Computed values

compound; case; method; remark; result
CHCCH(CH)O(ads) → CHCHO(ads) + CHC(ads) on Ir(100); -; harmonic transition-state theory on r²SCAN+rVV10//rev-vdW-DF2; the same calculation in rev-vdW-DF2 missed its lab check on barriers; "log10 k_fwd (s⁻¹) at 200 °C 6.0; log10 k_fwd (s⁻¹) at 300 °C 7.3; log10 k_fwd (s⁻¹) at 400 °C 8.3; log10 of the reverse rate constant in s⁻¹ at 300 °C, per site at unit coverages -1.5"
CH3CH2CH3(ads) → CH3CH2CH2(ads) + H(ads) on Ti5Si3(0001) with mixed Si/Ti termination; -; harmonic transition-state theory on RPBE//rev-vdW-DF2; "the program warned about an electronic state; the reactant is unbound in this method, so this means little"; "log10 k_fwd (s⁻¹) at 200 °C 6.3; log10 k_fwd (s⁻¹) at 300 °C 7.4; log10 k_fwd (s⁻¹) at 400 °C 8.1"
reaction Ti(CH3CH(CH2)O)* → Ti* + CH3CH(CH2)O* on Si/Ti-terminated C54-TiSi2(131) (axes a < b < c); -; harmonic transition-state theory on r²SCAN+rVV10//rev-vdW-DF2; the same calculation in rev-vdW-DF2 missed its lab check on barriers; "log10 k_fwd (s⁻¹) at 200 °C 0.7; log10 k_fwd (s⁻¹) at 300 °C 2.7; log10 k_fwd (s⁻¹) at 400 °C 4.1; log10 of the reverse rate constant in s⁻¹ at 300 °C, per site at unit coverages 8.3"
elementary step *SiHCH3 → *SiCH3 + *H over Sc/Si-terminated ScSi(010) (lattice parameters ordered c < a < b); -; harmonic transition-state theory on optB88-vdW//rev-vdW-DF2; the same calculation in rev-vdW-DF2 missed its lab check on barriers; "log10 k_fwd (s⁻¹) at 200 °C 8.4; log10 k_fwd (s⁻¹) at 300 °C 9.2; log10 k_fwd (s⁻¹) at 400 °C 9.7; log10 of the reverse rate constant in s⁻¹ at 300 °C, per site at unit coverages 7.6"
dissociation of adsorbed SiH3CH3 into adsorbed CH3 and SiH3 on Si-terminated TaSi2(10-12) with 7.9 preadsorbed Br atoms per nm²; in-plane cell area 1.53 nm²; harmonic transition-state theory on r²SCAN+rVV10//rev-vdW-DF2; "the same calculation in rev-vdW-DF2 missed its lab check on clean surfaces' barriers; the surface itself rearranges; an adsorbed state may be short-lived; the layer has a lower arrangement that the search missed; the layer rearranges into a higher form than its reference, and a lower one may exist; may include a further rebuilding of the surface"; "log10 k_fwd (s⁻¹) at 200 °C -33.9; log10 k_fwd (s⁻¹) at 300 °C -26.1; log10 k_fwd (s⁻¹) at 400 °C -20.7; log10 of the reverse rate constant in s⁻¹ at 300 °C, per site at unit coverages -7.4"
reaction N2H4* → 2 NH2* on Rh(111) precovered with 1.9 (MeCp) per nm²; in-plane cell area 1.57 nm²; harmonic transition-state theory on r²SCAN+rVV10//rev-vdW-DF2; "the same calculation in rev-vdW-DF2 missed its lab check on clean surfaces' barriers; the slab's lower magnetic state isn't used"; "log10 k_fwd (s⁻¹) at 200 °C 8.3; log10 k_fwd (s⁻¹) at 300 °C 9.0; log10 k_fwd (s⁻¹) at 400 °C 9.5; log10 of the reverse rate constant in s⁻¹ at 300 °C, per site at unit coverages -3.8"
RuCl2* → RuCl* + Cl* on Ru/Si-terminated CsCl-type RuSi(110) with 14.4 Si/nm² preadsorbed; in-plane cell area 0.97 nm²; harmonic transition-state theory on optB88-vdW//rev-vdW-DF2; "the same calculation in rev-vdW-DF2 missed its lab check on clean surfaces' barriers; the surface itself rearranges; an adsorbed state may be short-lived; the saddle has no imaginary mode on a rigid slab; a lower path, on which other bonds change too, may exist"; "log10 k_fwd (s⁻¹) at 200 °C 7.7; log10 k_fwd (s⁻¹) at 300 °C 8.6; log10 k_fwd (s⁻¹) at 400 °C 9.2"
the reaction ScCp2Cl* → ScCp2* + Cl* on Al/Sc-terminated Al3Sc(111) precovered with 6.9 Cl per nm²; 2.03 nm² cell; harmonic transition-state theory on r²SCAN+rVV10//rev-vdW-DF2; "the same calculation in rev-vdW-DF2 missed its lab check on clean surfaces' barriers; an adsorbed state may be short-lived; the barrier may be too high, as the path starts above the reactants' lowest state; may be too fast, as any rise to the separated fragments isn't counted"; "log10 k_fwd (s⁻¹) at 200 °C 3.6; log10 k_fwd (s⁻¹) at 300 °C 5.0; log10 k_fwd (s⁻¹) at 400 °C 5.9"
reaction H2O* + O* → 2 OH* on Al/Cu-terminated θ-CuAl2(101); -; harmonic transition-state theory on rev-vdW-DF2; this method missed its lab check on barriers; "log10 of the forward rate constant in s⁻¹ at 200 °C, per site at unit coverages 11.6; log10 of the forward rate constant in s⁻¹ at 300 °C, per site at unit coverages 11.6; log10 of the forward rate constant in s⁻¹ at 400 °C, per site at unit coverages 11.7; log10 of the reverse rate constant in s⁻¹ at 300 °C, per site at unit coverages 10.0"
reaction CH3CH2I* → CH2CH2I* + H* on Mo(110) with 1.1 toluene per nm² preadsorbed; in-plane cell area 1.75 nm²; harmonic transition-state theory on rev-vdW-DF2; "this method missed its lab check on clean surfaces' barriers; the path may rise further; only an estimate, as no saddle converged; further bonds break past the saddle"; "log10 k_fwd (s⁻¹) at 200 °C 11.1; log10 k_fwd (s⁻¹) at 300 °C 11.3; log10 k_fwd (s⁻¹) at 400 °C 11.4"
reaction iPr-amd* → CH3CH(CH3)NCCH3* + CH3CH(CH3)N* on Al/Cu-terminated η2-CuAl(001) (axes b < c < a); iPr-amd: N,N'-diisopropylacetamidinate; harmonic transition-state theory on RPBE//rev-vdW-DF2; -; "log10 k_fwd (s⁻¹) at 200 °C -1.9; log10 k_fwd (s⁻¹) at 300 °C 0.6; log10 k_fwd (s⁻¹) at 400 °C 2.3; log10 of the reverse rate constant in s⁻¹ at 300 °C, per site at unit coverages 0.3"
surface reaction Ru(CH3)Cl(CO)3(ads) + H(ads) → RuCl(CO)3(ads) + CH4(ads) on Al/Ru-terminated RuAl(110); -; harmonic transition-state theory on rev-vdW-DF2; "this method missed its lab check on barriers; a much lower path may exist"; "log10 of the forward rate constant in s⁻¹ at 200 °C, per site at unit coverages -4.6; log10 of the forward rate constant in s⁻¹ at 300 °C, per site at unit coverages -1.3; log10 of the forward rate constant in s⁻¹ at 400 °C, per site at unit coverages 1.1; log10 of the reverse rate constant in s⁻¹ at 300 °C, per site at unit coverages -2.0"